formula; space group; method; average volume per atom [Å³/atom]
ordered Mg₀.₅Zn₀.₅O; Cm, No. 8; PET-MAD-S 1.6 (machine-learned potential); 11.8